Within r2SCAN+D3(BJ)-ATM, BaMg2Ga6 (Immm) is found to have a density of states within about 0.4 eV of the Fermi level of 0.297 states/eV per atom.

AsBa2GaP(100) (Pmmn, #59) (8.6 Å film) was studied in WC, where its theoretical band gap equals 0.87 eV.